Sc4AuGa3 [P4/mmm], (2 1 4)-oriented surface by r2SCAN+rVV10 => surface energy 1.5 J/m2